compound, system, theory, remark, result
amorphous HfO2 with 6.7 OH per nm², "methoxo(methyl)bis(methylcyclopentadienyl)hafnium adsorbed on a full inhibitor layer of (dimethylamino)trimethylsilane (bound by SiMe3(NMe2) + H* → SiC3H9* + C2H7N; 2.5 per nm²), 1.19 nm² cell, gas at 10 Pa", transition-state theory on HSE06-D3(BJ)//r2SCAN+rVV10, not checked against measurements; one patch of a glass that a learned potential made; with estimated vibrations, "log10 of the equilibrium fractional coverage by the intact molecule, ignoring reactions (250 °C) -6.8"
"Hf0.5Zr0.5O2:Be (Pca2₁, 6.25% cation-site substitution, 3.12% of O sites vacant for charge balance)", "stress-free, one quasi-random Hf15Zr15Be2O62 cell", PBEsol, not checked against measurements, Hill bulk modulus 198 GPa; Hill shear modulus 88 GPa